Relaxed structures from a DFT study of these cases:
- N on O's site with added H near the interface of amorphous Al2O3 on β-Ga2O3(-201)
- N on O's site near the interface of amorphous Al2O3 on β-Ga2O3(-201)

They can include metastable forms and reference structures, such as a clean host or a free molecule. Learned potentials proposed many of the starting structures, and made any amorphous part.

A periodic cell (Al48Ga60HNO161, charge +2), relaxed in r2SCAN:
271
Lattice="10.5862 0 0 0.3246 10.5813 0 0 0 25.3893" pbc="T T T"
Al 0.47 9.914 0.036
Ga 5.969 8.67 0.128
Ga 3.678 6.647 0.221
Ga 7.829 0.131 0.428
Ga 9.88 2.241 0.36
Ga 1.691 4.226 0.445
O 3.377 4.847 0.831
O 5.445 6.933 0.792
O 7.601 9.066 1.047
O 0.985 2.663 1.095
O 0.4 5.504 1.082
O 4.764 9.945 1.105
O 9.589 0.459 1.19
O 3.882 1.905 1.236
O 6.204 4.007 1.157
O 8.387 6.122 1.165
O 6.649 1.423 1.264
O 2.608 7.681 1.287
O 10.485 8.48 1.316
O 1.847 10.419 1.319
O 8.815 3.372 1.419
Ga 6.455 5.871 2.018
Ga 4.338 3.75 2.084
Ga 2.076 1.591 2.233
Ga 1.036 7.173 2.24
Ga 8.688 8.011 2.188
Ga 3.212 9.267 2.158
Ga 5.066 0.783 2.413
Ga 7.267 2.887 2.477
Ga 9.378 4.933 2.478
Ga 10.836 10.102 2.633
O 4.938 5.296 3.136
O 2.765 3.196 3.178
O 7.119 7.346 3.164
O 3.313 0.379 3.296
O 5.502 2.517 3.333
O 9.888 6.701 3.262
O 7.66 4.625 3.36
O 2.061 6.027 3.438
O 4.277 8.186 3.422
O 1.481 8.821 3.409
O 0.626 1.064 3.504
O 9.255 9.433 3.471
O 6.444 10.254 3.522
O 8.311 1.763 3.619
O 10.509 3.924 3.589
Ga 3.777 6.49 3.939
Ga 5.982 8.527 4.001
Ga 10.001 2.254 4.148
Ga 1.653 4.349 4.062
Ga 7.787 0.092 4.153
Ga 3.176 0.525 5.141
Ga 9.74 6.872 5.121
Ga 5.362 2.65 5.178
Ga 7.543 4.761 5.198
Ga 1.362 8.956 5.238
O 4.869 0.973 5.737
O 7.046 3.089 5.784
O 9.237 5.209 5.754
O 0.818 7.292 5.764
O 3.038 9.447 5.763
O 1.474 4.493 5.935
O 6.395 5.957 5.943
O 3.647 6.613 5.86
O 5.849 8.709 5.893
O 7.666 0.259 6.004
O 2.047 1.714 5.972
O 9.846 2.388 6.008
O 4.215 3.841 5.951
O 8.598 8.041 5.955
O 10.772 10.163 5.995
Ga 4.832 5.394 6.922
Ga 1.881 6.237 6.939
Ga 7.038 7.477 6.936
Ga 4.08 8.352 6.915
Ga 0.483 1.136 6.972
Ga 8.088 2.022 7.01
Ga 2.658 3.261 6.952
Ga 10.267 4.144 6.982
Ga 9.215 9.579 6.969
Ga 6.235 10.477 6.954
O 9.282 0.776 8.024
O 6.535 1.435 8.046
O 0.898 2.908 7.985
O 3.085 5.035 7.976
O 0.338 5.655 8.024
O 5.259 7.131 7.963
O 2.507 7.782 7.966
O 7.447 9.211 7.97
O 4.7 9.886 7.972
O 8.72 3.551 8.065
O 1.498 0.079 8.227
O 3.687 2.214 8.224
O 5.867 4.356 8.233
O 8.056 6.424 8.248
O 10.217 8.548 8.272
Ga 3.212 0.506 8.71
Ga 5.376 2.673 8.73
Ga 7.56 4.758 8.816
Ga 9.761 6.845 8.788
Ga 1.354 8.966 8.757
Ga 0.762 3.071 9.819
Ga 2.925 5.192 9.821
Ga 5.128 7.262 9.808
Ga 7.351 9.282 9.799
Ga 9.159 0.935 9.858
O 0.251 1.41 10.427
O 2.455 3.509 10.401
O 4.616 5.609 10.425
O 6.822 7.65 10.429
O 8.927 9.886 10.521
O 6.122 10.456 10.532
O 3.078 0.641 10.576
O 5.323 2.784 10.649
O 10.21 4.277 10.63
O 1.78 6.38 10.646
O 3.946 8.429 10.592
O 1.194 9.13 10.633
O 7.43 4.841 10.727
O 9.62 7.024 10.674
O 8.016 2.083 10.794
Ga 6.362 1.367 11.421
Ga 1.306 0.302 11.591
Ga 3.496 2.428 11.591
Ga 4.551 9.948 11.577
Ga 8.722 3.721 11.677
Ga 5.645 4.598 11.676
Ga 0.247 5.816 11.681
Ga 7.864 6.662 11.729
Ga 2.405 7.892 11.653
Ga 10.052 8.77 11.666
O 4.646 1.149 12.589
O 1.988 1.811 12.606
O 4.138 3.952 12.644
O 2.82 9.624 12.641
O 10.622 10.348 12.636
O 6.295 6.082 12.705
O 8.485 8.235 12.682
O 1.303 4.732 12.846
O 9.13 5.473 12.78
O 0.653 7.602 12.795
O 5.652 8.928 12.81
O 9.728 2.645 12.881
O 3.435 6.875 12.937
H 7.169 2.522 12.982
O 7.084 3.481 13.102
N 7.23 0.74 13.191
Ga 0.869 3.035 13.329
Ga 9.197 0.972 13.416
Ga 2.985 5.169 13.441
Ga 5.131 7.293 13.458
Ga 7.315 9.375 13.45
Al 4.647 1.131 14.357
O 6.526 1.307 14.44
Al 2.77 9.744 14.411
Al 9.223 5.571 14.593
Al 0.563 7.733 14.616
O 4.442 10.121 14.867
Al 7.109 3.424 15.004
O 1.362 0.321 15.136
O 0.249 6.061 15.116
O 9.166 1.116 15.247
O 0.97 2.955 15.169
O 8.817 3.957 15.188
O 2.957 5.088 15.249
O 2.157 8.288 15.184
O 3.736 2.314 15.324
O 5.731 4.547 15.292
O 8.018 6.677 15.31
O 5.32 7.396 15.305
O 7.304 9.43 15.305
O 9.973 8.826 15.457
Al 2.062 1.733 15.936
Al 6.421 6.142 15.976
Al 7.23 0.625 16.148
Al 10.001 2.856 16.106
Al 4.126 3.952 16.127
Al 5.53 9.05 16.168
Al 10.46 10.449 16.264
Al 1.462 5.257 16.448
Al 8.457 8.197 16.381
O 7.258 2.454 16.523
O 5.583 0.183 16.923
Al 2.318 8.405 17.002
O 0.072 1.494 17.176
O 10.654 4.228 17.168
O 6.741 8.076 17.339
O 3.948 9.106 17.255
O 8.697 10.431 17.309
O 2.708 4.239 17.409
O 6.91 5.291 17.43
O 1.516 6.856 17.357
O 2.64 1.127 17.538
O 1.053 9.599 17.451
O 5.064 3.536 17.723
O 9.315 7.171 17.692
Al 4.102 0.184 17.905
Al 6.879 3.421 18.028
Al 1.097 0.563 18.312
Al 8.265 5.88 18.373
Al 0.335 7.388 18.729
Al 3.788 4.13 18.767
O 8.524 4.117 18.785
Al 10.289 4.056 18.88
Al 7.803 0.465 18.951
O 6.69 1.888 19.082
Al 6.641 8.193 19.14
O 4.429 0.433 19.637
O 10.673 5.712 19.555
O 2.106 7.903 19.617
O 4.161 5.565 19.688
O 7.528 6.732 19.731
O 4.934 8.313 19.712
O 7.556 9.556 19.745
O 0.514 2.831 19.838
O 10.311 8.569 19.925
O 1.195 0.177 19.958
O 9.164 0.654 19.961
O 3.497 2.91 20.005
Al 3.602 7.176 20.155
Al 5.262 2.064 20.253
Al 1.963 3.034 20.848
Al 1.256 9.102 20.847
Al 4.452 9.707 20.791
O 5.844 3.708 20.927
Al 9.09 9.549 20.931
Al 10.557 1.242 20.953
Al 5.04 5.283 21.343
Al 0.328 5.778 21.319
Al 8.002 6.46 21.428
O 1.673 4.628 21.67
O 9.245 5.189 21.832
O 4.095 6.843 21.828
O 2.944 9.409 21.752
O 5.452 1.453 21.941
O 10.638 10.197 21.946
O 1.577 1.794 21.977
O 0.917 7.284 21.994
O 8.669 7.992 21.951
O 6.412 6.222 22.08
O 5.572 9.297 22.08
O 9.515 2.179 22.253
O 8.169 10.513 22.334
O 4.296 4.361 22.734
Al 6.182 0.046 22.757
Al 5.625 3.106 22.753
Al 5.493 7.628 22.843
Al 8.903 3.7 22.916
Al 9.273 0.623 23.246
Al 2.665 4.737 23.176
O 7.199 3.681 23.484
Al 3.11 9.393 23.556
Al 1.745 1.7 23.705
Al 0.991 7.347 23.731
Al 8.636 8.262 23.706
O 6.925 7.938 24.004
O 3.063 0.512 24.103
O 2.07 3.39 24.159
O 2.21 6.113 24.216
O 9.879 7.013 24.245
O 4.279 8.152 24.195
O 1.533 8.931 24.259
O 0.243 1.006 24.376
O 5.277 2.391 24.393
O 9.762 4.122 24.422
O 9.421 9.704 24.42
O 6.208 10.479 24.507
O 8.264 1.653 24.681
Al 4.494 0.952 25.149
Al 6.818 2.863 25.147
Al 9.587 5.636 25.306

A periodic cell (Al48Ga60HNO161, charge +2), relaxed in r2SCAN:
271
Lattice="10.5862 0 0 0.3246 10.5813 0 0 0 25.3893" pbc="T T T"
Al 0.464 9.931 0.035
Ga 5.963 8.683 0.133
Ga 3.679 6.657 0.22
Ga 7.83 0.145 0.434
Ga 9.881 2.25 0.354
Ga 1.695 4.227 0.458
O 3.386 4.853 0.811
O 5.453 6.938 0.778
O 7.614 9.063 1.022
O 0.99 2.657 1.08
O 0.406 5.509 1.07
O 4.765 9.954 1.101
O 9.594 0.465 1.175
O 3.884 1.911 1.242
O 6.207 4.019 1.159
O 8.393 6.131 1.161
O 6.656 1.436 1.261
O 2.611 7.695 1.277
O 10.493 8.488 1.302
O 1.851 10.426 1.311
O 8.809 3.388 1.397
Ga 6.469 5.876 2.017
Ga 4.346 3.758 2.087
Ga 2.083 1.597 2.237
Ga 1.045 7.183 2.249
Ga 8.701 8.017 2.187
Ga 3.214 9.274 2.175
Ga 5.071 0.793 2.43
Ga 7.274 2.897 2.49
Ga 9.387 4.945 2.484
Ga 10.85 10.109 2.634
O 4.942 5.312 3.119
O 7.123 7.36 3.145
O 2.766 3.214 3.154
O 3.321 0.381 3.298
O 5.509 2.526 3.334
O 9.903 6.713 3.256
O 7.67 4.637 3.356
O 2.083 6.027 3.422
O 4.295 8.182 3.411
O 1.497 8.827 3.404
O 9.263 9.443 3.447
O 0.635 1.073 3.487
O 6.467 10.248 3.497
O 8.338 1.76 3.59
O 10.531 3.921 3.56
Ga 3.79 6.495 3.965
Ga 5.993 8.533 4.018
Ga 1.665 4.356 4.074
Ga 7.801 0.099 4.156
Ga 10.018 2.261 4.154
Ga 9.77 6.875 5.133
Ga 3.206 0.515 5.161
Ga 5.389 2.644 5.198
Ga 7.573 4.763 5.212
Ga 1.397 8.947 5.249
O 4.91 0.951 5.709
O 7.09 3.073 5.743
O 9.282 5.197 5.718
O 0.867 7.269 5.737
O 3.085 9.421 5.742
O 4.234 3.84 5.938
O 1.505 4.483 5.935
O 6.418 5.96 5.936
O 3.678 6.601 5.866
O 8.621 8.05 5.939
O 5.876 8.704 5.896
O 7.699 0.254 5.993
O 2.072 1.714 5.959
O 9.884 2.385 5.998
O 10.806 10.161 5.972
Ga 4.865 5.38 6.944
Ga 4.113 8.345 6.941
Ga 0.517 1.131 6.984
Ga 8.12 2.023 7.011
Ga 2.689 3.25 6.975
Ga 10.304 4.138 6.986
Ga 1.914 6.226 6.959
Ga 7.066 7.483 6.955
Ga 9.246 9.584 6.978
Ga 6.268 10.477 6.97
O 9.333 0.767 7.996
O 6.558 1.44 7.999
O 0.932 2.897 7.995
O 8.744 3.571 8.004
O 3.121 5.017 7.988
O 0.362 5.657 8.002
O 5.292 7.119 7.975
O 2.539 7.776 7.954
O 7.477 9.22 7.98
O 4.726 9.886 7.97
O 1.555 0.06 8.212
O 3.733 2.186 8.204
O 5.908 4.321 8.208
O 8.098 6.42 8.21
O 10.274 8.528 8.228
Ga 3.254 0.499 8.761
Ga 5.414 2.647 8.775
Ga 7.594 4.755 8.808
Ga 9.791 6.844 8.791
Ga 1.394 8.956 8.769
Ga 9.223 0.908 9.846
Ga 5.189 7.239 9.843
Ga 7.366 9.34 9.837
Ga 0.809 3.038 9.855
Ga 3.002 5.139 9.858
O 0.329 1.348 10.408
O 2.514 3.455 10.408
O 4.695 5.57 10.438
O 6.882 7.67 10.423
O 9.032 9.827 10.453
O 6.169 10.546 10.544
O 3.129 0.628 10.62
O 8.066 2.143 10.566
O 5.32 2.755 10.646
O 10.233 4.236 10.626
O 4.02 8.428 10.609
O 1.269 9.082 10.628
O 7.491 4.896 10.672
O 1.844 6.329 10.652
O 9.685 6.987 10.656
Ga 6.52 1.488 11.522
Ga 1.379 0.269 11.62
Ga 4.653 9.976 11.622
Ga 3.551 2.396 11.665
Ga 8.681 3.653 11.663
Ga 5.724 4.518 11.716
Ga 0.276 5.758 11.678
Ga 7.909 6.615 11.708
Ga 2.471 7.861 11.652
Ga 10.108 8.722 11.66
O 10.748 10.265 12.639
O 4.714 1.154 12.705
O 2.001 1.796 12.651
O 6.958 3.333 12.743
O 4.152 3.941 12.676
O 6.342 6.063 12.718
O 8.554 8.148 12.671
O 2.896 9.598 12.663
O 9.74 2.584 12.832
O 9.14 5.408 12.776
O 0.704 7.524 12.774
O 5.683 8.901 12.836
N 7.472 0.515 12.893
O 1.315 4.679 12.853
O 3.471 6.838 12.945
Ga 9.258 0.89 13.328
Ga 0.842 3.002 13.389
Ga 2.985 5.142 13.449
Ga 7.385 9.331 13.392
Ga 5.167 7.262 13.463
H 7.033 1.006 13.673
Al 2.809 9.728 14.426
Al 4.645 1.223 14.497
Al 6.89 3.419 14.529
Al 9.154 5.489 14.596
Al 0.576 7.638 14.582
O 6.292 1.775 15.006
O 4.464 10.162 14.958
O 8.548 3.873 15.101
O 0.201 5.974 15.12
O 2.179 8.233 15.148
O 1.315 0.236 15.165
O 9.106 0.993 15.195
O 0.751 2.914 15.224
O 5.666 4.54 15.234
O 2.888 5.047 15.263
O 8.028 6.674 15.329
O 5.34 7.378 15.313
O 7.275 9.485 15.262
O 3.532 2.314 15.366
O 10.006 8.753 15.395
Al 6.438 6.088 15.937
Al 1.869 1.721 16.014
Al 7.327 0.665 16.122
Al 4.069 3.903 16.096
Al 9.656 2.72 16.206
Al 5.585 9.05 16.156
Al 10.518 10.353 16.162
Al 1.371 5.151 16.431
Al 8.475 8.289 16.411
Al 2.364 8.302 16.941
O 5.685 0.131 17.094
O 0.123 1.366 17.135
O 7.975 2.225 17.099
O 10.498 4.17 17.189
O 8.745 10.186 17.241
O 1.537 6.775 17.348
O 6.759 8.066 17.339
O 3.966 9.049 17.258
O 2.676 4.169 17.428
O 6.936 5.249 17.406
O 1.051 9.435 17.472
O 2.624 1.035 17.555
O 5.121 3.49 17.695
O 9.331 7.199 17.708
Al 4.111 0.136 17.913
Al 6.995 3.416 18.094
Al 1.103 0.42 18.275
Al 8.223 5.949 18.366
Al 3.822 4.111 18.732
Al 0.358 7.418 18.669
Al 7.777 0.513 18.775
Al 10.228 4.108 18.917
O 8.473 4.254 18.988
Al 6.621 8.264 19.109
O 6.641 1.907 19.204
O 10.702 5.76 19.56
O 2.072 7.901 19.649
O 4.366 0.442 19.668
O 4.173 5.561 19.664
O 7.492 6.811 19.726
O 4.913 8.337 19.709
O 7.541 9.632 19.709
O 9.13 0.701 19.895
O 0.461 2.878 19.876
O 10.269 8.609 19.925
O 1.116 0.171 19.958
O 3.483 2.938 20.014
Al 3.595 7.174 20.111
Al 5.19 2.056 20.291
Al 1.937 3.084 20.834
Al 4.418 9.707 20.8
Al 10.541 1.295 20.932
Al 1.227 9.095 20.896
Al 9.005 9.609 20.915
O 5.806 3.711 20.967
Al 5.024 5.303 21.34
Al 0.324 5.822 21.309
Al 7.98 6.495 21.4
O 1.664 4.671 21.68
O 9.238 5.246 21.841
O 4.079 6.866 21.8
O 2.909 9.439 21.769
O 8.634 8.043 21.94
O 10.58 10.243 21.921
O 5.376 1.473 21.986
O 1.556 1.824 21.961
O 0.877 7.354 21.991
O 6.401 6.238 22.077
O 5.549 9.311 22.084
O 9.481 2.21 22.224
O 7.805 0 22.308
Al 6.145 0.071 22.757
Al 5.602 3.129 22.779
O 4.289 4.401 22.759
Al 5.475 7.64 22.833
Al 8.882 3.745 22.901
Al 9.248 0.647 23.24
Al 2.65 4.759 23.184
O 7.188 3.695 23.492
Al 3.104 9.412 23.569
Al 1.739 1.717 23.695
Al 0.976 7.372 23.739
Al 8.628 8.266 23.711
O 6.914 7.953 23.995
O 3.057 0.531 24.105
O 2.062 3.404 24.155
O 2.196 6.142 24.204
O 9.868 7.022 24.24
O 4.268 8.159 24.19
O 1.52 8.956 24.255
O 0.231 1.025 24.352
O 5.275 2.406 24.419
O 9.756 4.133 24.404
O 9.408 9.719 24.398
O 6.199 10.492 24.507
O 8.261 1.661 24.671
Al 4.487 0.959 25.164
Al 6.826 2.873 25.164
Al 9.589 5.639 25.305

A periodic cell (Al48Ga60HNO161, charge +2), relaxed in r2SCAN:
271
Lattice="10.5862 0 0 0.3246 10.5813 0 0 0 25.3893" pbc="T T T"
Al 0.468 9.926 0.036
Ga 5.975 8.676 0.133
Ga 3.686 6.656 0.224
Ga 7.834 0.141 0.43
Ga 9.885 2.251 0.353
Ga 1.698 4.228 0.451
O 3.386 4.855 0.819
O 5.454 6.942 0.792
O 7.613 9.069 1.036
O 0.992 2.664 1.087
O 0.407 5.508 1.076
O 4.77 9.953 1.104
O 9.596 0.466 1.18
O 3.888 1.911 1.239
O 6.21 4.017 1.157
O 8.397 6.132 1.163
O 6.659 1.434 1.26
O 2.615 7.692 1.284
O 10.495 8.489 1.31
O 1.854 10.427 1.315
O 8.818 3.386 1.404
Ga 6.467 5.881 2.021
Ga 4.349 3.761 2.085
Ga 2.085 1.6 2.234
Ga 1.046 7.184 2.244
Ga 8.7 8.02 2.188
Ga 3.22 9.275 2.166
Ga 5.074 0.794 2.42
Ga 7.277 2.899 2.479
Ga 9.391 4.946 2.479
Ga 10.85 10.112 2.633
O 4.947 5.309 3.131
O 2.771 3.211 3.165
O 7.131 7.358 3.161
O 3.324 0.386 3.298
O 5.513 2.527 3.331
O 9.903 6.716 3.26
O 7.673 4.639 3.353
O 2.076 6.036 3.436
O 4.292 8.194 3.422
O 1.497 8.831 3.409
O 0.637 1.074 3.497
O 9.268 9.446 3.461
O 6.462 10.26 3.511
O 8.331 1.771 3.602
O 10.526 3.931 3.576
Ga 3.791 6.499 3.948
Ga 5.996 8.538 4.007
Ga 10.016 2.265 4.148
Ga 1.666 4.359 4.068
Ga 7.802 0.104 4.151
Ga 3.2 0.534 5.149
Ga 9.759 6.893 5.125
Ga 5.382 2.663 5.183
Ga 7.564 4.782 5.195
Ga 1.391 8.963 5.244
O 4.897 0.978 5.725
O 9.264 5.223 5.735
O 7.074 3.101 5.758
O 0.843 7.299 5.764
O 3.068 9.453 5.766
O 4.224 3.855 5.932
O 1.492 4.498 5.938
O 6.415 5.977 5.939
O 3.667 6.622 5.863
O 5.872 8.727 5.897
O 7.697 0.275 5.997
O 2.07 1.725 5.969
O 9.875 2.397 6.002
O 8.62 8.071 5.951
O 10.806 10.172 5.996
Ga 4.851 5.401 6.919
Ga 1.905 6.244 6.949
Ga 7.057 7.508 6.939
Ga 4.107 8.364 6.931
Ga 0.515 1.146 6.976
Ga 8.113 2.042 7.001
Ga 2.685 3.266 6.962
Ga 10.296 4.157 6.978
Ga 9.239 9.602 6.975
Ga 6.263 10.499 6.961
O 9.324 0.788 8.013
O 6.561 1.456 8.015
O 0.921 2.91 7.996
O 8.739 3.585 8.022
O 3.108 5.037 7.98
O 0.356 5.671 8.017
O 5.286 7.142 7.966
O 2.533 7.79 7.963
O 7.475 9.254 7.991
O 4.731 9.9 7.984
O 1.532 0.095 8.25
O 3.719 2.212 8.214
O 5.879 4.348 8.201
O 8.085 6.462 8.211
O 10.246 8.574 8.279
Ga 3.25 0.517 8.742
Ga 7.568 4.794 8.746
Ga 5.407 2.666 8.756
Ga 9.784 6.866 8.78
Ga 1.391 8.974 8.761
Ga 9.213 0.936 9.844
Ga 0.811 3.052 9.839
Ga 2.985 5.174 9.836
Ga 5.177 7.278 9.821
Ga 7.342 9.39 9.832
O 2.497 3.495 10.415
O 4.668 5.62 10.434
O 6.861 7.721 10.427
O 0.286 1.404 10.485
O 8.988 9.889 10.54
O 5.855 0.018 10.585
O 3.125 0.654 10.612
O 8.072 2.151 10.629
O 5.309 2.804 10.634
O 7.464 4.942 10.627
O 4.009 8.46 10.603
O 1.254 9.104 10.633
O 10.242 4.233 10.658
O 1.833 6.352 10.664
O 9.673 7.009 10.658
Ga 1.392 0.273 11.595
Ga 6.47 1.569 11.601
Ga 3.55 2.427 11.631
Ga 8.64 3.727 11.553
Ga 2.476 7.881 11.647
Ga 4.651 9.991 11.612
Ga 5.694 4.568 11.682
Ga 0.278 5.781 11.679
Ga 7.892 6.663 11.683
Ga 10.111 8.726 11.673
O 2.011 1.804 12.635
O 10.768 10.282 12.65
O 4.721 1.185 12.685
O 6.963 3.347 12.706
O 4.151 3.964 12.667
O 9.132 5.42 12.749
O 6.343 6.079 12.702
O 8.554 8.163 12.692
O 2.894 9.617 12.66
N 7.508 0.489 12.83
O 0.699 7.54 12.79
O 5.686 8.915 12.825
O 1.321 4.701 12.868
O 3.474 6.867 12.949
O 9.696 2.667 12.999
Ga 9.259 0.826 13.377
Ga 0.957 3.02 13.426
Ga 7.367 9.336 13.419
Ga 3.002 5.174 13.454
Ga 5.174 7.279 13.46
H 9.244 3.156 13.805
Al 2.812 9.73 14.43
Al 4.681 1.189 14.478
Al 6.882 3.384 14.496
Al 9.164 5.545 14.562
Al 0.591 7.649 14.605
O 6.372 1.694 14.876
O 8.629 3.832 14.932
O 4.475 10.142 14.928
O 0.208 5.978 15.113
O 1.33 0.251 15.164
O 9.137 0.979 15.204
O 0.782 2.914 15.241
O 5.701 4.51 15.219
O 2.189 8.24 15.164
O 2.909 5.042 15.263
O 8.029 6.668 15.319
O 5.352 7.369 15.31
O 7.298 9.477 15.27
O 3.576 2.298 15.351
O 10.012 8.76 15.414
Al 6.447 6.076 15.931
Al 1.912 1.713 16.025
Al 7.334 0.671 16.122
Al 4.083 3.892 16.107
Al 5.581 9.05 16.162
Al 10.55 10.347 16.19
Al 9.694 2.714 16.274
Al 1.386 5.153 16.447
Al 8.48 8.285 16.434
O 5.669 0.158 17.034
O 7.961 2.324 16.974
Al 2.374 8.307 16.969
O 0.126 1.372 17.154
O 10.487 4.174 17.192
O 1.534 6.776 17.342
O 6.764 8.082 17.345
O 3.98 9.056 17.254
O 8.734 10.226 17.262
O 2.666 4.144 17.421
O 6.968 5.244 17.387
O 1.071 9.457 17.47
O 2.636 1.04 17.561
O 5.117 3.506 17.673
O 9.335 7.191 17.708
Al 4.126 0.142 17.916
Al 6.994 3.409 18.087
Al 1.116 0.431 18.304
Al 8.243 5.931 18.375
Al 3.82 4.096 18.731
Al 0.362 7.406 18.693
Al 7.782 0.465 18.846
Al 10.237 4.094 18.937
O 8.482 4.231 18.984
Al 6.623 8.232 19.129
O 6.666 1.883 19.151
O 10.708 5.744 19.562
O 2.088 7.891 19.629
O 4.401 0.424 19.661
O 4.17 5.549 19.656
O 7.498 6.781 19.729
O 4.918 8.319 19.71
O 7.547 9.59 19.735
O 9.152 0.665 19.911
O 0.483 2.856 19.864
O 10.289 8.589 19.929
O 1.157 0.159 19.972
O 3.497 2.913 20
Al 3.6 7.159 20.125
Al 5.234 2.049 20.278
Al 1.957 3.06 20.836
Al 4.431 9.697 20.802
Al 10.559 1.266 20.945
O 5.829 3.701 20.946
Al 1.242 9.086 20.891
Al 9.04 9.572 20.934
Al 5.035 5.281 21.335
Al 0.334 5.805 21.319
Al 7.99 6.472 21.411
O 1.676 4.652 21.674
O 9.25 5.221 21.838
O 4.087 6.841 21.804
O 2.925 9.416 21.769
O 8.652 8.011 21.947
O 10.603 10.219 21.934
O 5.412 1.457 21.969
O 1.573 1.811 21.967
O 0.899 7.332 21.992
O 6.407 6.222 22.077
O 5.561 9.295 22.084
O 9.497 2.191 22.228
O 8.148 10.548 22.316
O 4.295 4.376 22.745
Al 6.162 0.052 22.759
Al 5.617 3.114 22.765
Al 5.485 7.624 22.839
Al 8.896 3.722 22.905
Al 9.26 0.635 23.243
Al 2.663 4.748 23.18
O 7.198 3.689 23.486
Al 3.111 9.4 23.57
Al 1.748 1.709 23.699
Al 0.986 7.362 23.74
Al 8.632 8.258 23.712
O 6.92 7.94 24
O 3.064 0.52 24.105
O 2.071 3.397 24.157
O 2.202 6.127 24.207
O 9.877 7.015 24.242
O 4.272 8.146 24.191
O 1.528 8.945 24.259
O 0.239 1.017 24.359
O 5.281 2.399 24.406
O 9.765 4.125 24.409
O 9.414 9.71 24.406
O 6.206 10.481 24.508
O 8.266 1.657 24.672
Al 4.496 0.959 25.156
Al 6.824 2.871 25.154
Al 9.591 5.634 25.305
